* monoclinic CeNa<sub>2</sub>O<sub>3</sub> in C2/c, No. 15: HSE06 calculated band-gap energy 4.36 eV
* monazite-type AsLaO<sub>4</sub> in P2<sub>1</sub>/c, No. 14: HSE06 total magnetic moment per atom 0.00 Bohr magnetons per atom
* (010) CrB-type GaSc surface: r2SCAN surface energy per unit area 0.98 J m-2
* (10-10) trigonal Fe<sub>2</sub>Si surface in P-3m1, No. 164: r2SCAN surface energy per unit area 2.18 J m-2
* cubic O<sub>3</sub>PbTi in Pm-3m, No. 221: r2SCAN total magnetic moment per atom 0.00 Bohr magnetons per atom
* tetragonal CaFeGe<sub>2</sub>Mn in P4/nmm, No. 129: r2SCAN ρ 5.47 g/cm3, E<sub>hull</sub> (compound itself excluded from the hull) 35 meV atom⁻¹, crystal binding energy relative to isolated atoms 3.95 eV atom⁻¹, density of states at the Fermi energy 0.36 per eV per atom
* C36 TiCo2 in P63/mmc: r2SCAN heat of formation -0.22 eV atom⁻¹
* cubic B<sub>3</sub>Co<sub>10</sub>Fe in Fm-3m, No. 225: r2SCAN r²SCAN-calculated μ_0M_s 1.47 T
* rhombohedral B<sub>6</sub>O<sub>18</sub>Sr<sub>7</sub>Zr in R-3, No. 148: r2SCAN atomic volume 13.3 A^3/atom
* trigonal Co<sub>4</sub>Fe<sub>3</sub>Ge<sub>2</sub> in P-3m1, No. 164: r2SCAN bulk modulus K 180 GPa
* (10-1) monoclinic Ca<sub>2</sub>K<sub>3</sub>O<sub>6</sub>Sb surface in C2/m, No. 12: r2SCAN E<sub>vac</sub> − E<sub>VBM</sub> 3.76 eV
* orthorhombic AlScTe<sub>3</sub> in Cmc2<sub>1</sub>, No. 36: HSE06, with r²SCAN's spin-orbit correction calculated band-gap energy (E<sub>g</sub>) in the PV cell 1.15 eV
* half-Heusler MgPtSn: r2SCAN total magnetic moment per atom 0.00 Bohr magnetons per atom
* (111) monoclinic Bi<sub>5</sub>Fe<sub>2</sub>O<sub>12</sub> surface in C2/m, No. 12: r2SCAN WF 4.86 eV
* hexagonal CFKO<sub>3</sub>Sr in P-6m2, No. 187: r2SCAN rigidity modulus 24 GPa, modulus of elasticity 62 GPa
* Cu5O2(PO4)2 in P-1: r²SCAN+U total magnetic moment per atom 0.00 Bohr magnetons per atom